compound  system  method  remark  result
Pt_5/(2×1)-O/W(110) (θ_O = 0.5 ML, O at 3-fold hollow sites)  lowest form found, unreacted with the surface  r²SCAN+rVV10  this method missed its lab check; a larger cell may hold a lower, longer shape; rests on an intact structure that is metastable against reacting with the surface; the flat form may be barely stable, or a saddle; the flat form isn't level  energy gain per atom on clustering of isolated adatoms (positive if clustering is favorable) -0.45 eV; binding energy of one atom to the rest of the adsorbed cluster, relative to an isolated adatom (positive if bound) -0.98 eV; per-atom energy with the bulk metal as zero 0.76 eV; E_bind per atom, free-atom reference (positive = stable) 5.35 eV; dissociation energy into adsorbed 3-atom and 2-atom clusters -2.92 eV
In cluster with 6 atoms on Ag(111)  lowest form found, unreacted with the surface  DFT-PBEsol  the same calculation in r2SCAN+rVV10 missed its lab check; a larger cell may hold a lower, longer shape  energy gain per atom on clustering of isolated adatoms (positive if clustering is favorable) 0.32 eV; binding energy of one atom to the rest of the adsorbed cluster, relative to an isolated adatom (positive if bound) 0.49 eV; E_bind per atom, free-atom reference (positive = stable) 2.83 eV; dissociation energy into adsorbed 4-atom and 2-atom clusters 0.78 eV; dissociation energy into adsorbed 3-atom and 3-atom clusters 0.86 eV
Fe_6 on NH-terminated TiN(111), NH filling every site of the next N layer  lowest form found, unreacted with the surface  RPBE  the same calculation in r2SCAN+rVV10 missed its lab check; rests on an intact structure that is metastable against reacting with the surface; an idealized termination  energy gain per atom on clustering of isolated adatoms (positive if clustering is favorable) 0.22 eV; binding energy of one atom to the rest of the adsorbed cluster, relative to an isolated adatom (positive if bound) 0.73 eV; per-atom energy with the bulk metal as zero 1.73 eV; E_bind per atom, free-atom reference (positive = stable) 2.54 eV
Mg 4-atom cluster on the bare (001) face of tetragonal W2N (β-Mo2N-type)  lowest form found, unreacted with the surface  r²SCAN+rVV10  this method missed its lab check; a larger cell may hold a lower, longer shape; the program warned about an electronic state; the slab's magnetism may be an artefact; the surface is metastable, as it has a lower form  energy gain per atom on clustering of isolated adatoms (positive if clustering is favorable) 0.32 eV; binding energy of one atom to the rest of the adsorbed cluster, relative to an isolated adatom (positive if bound) 0.67 eV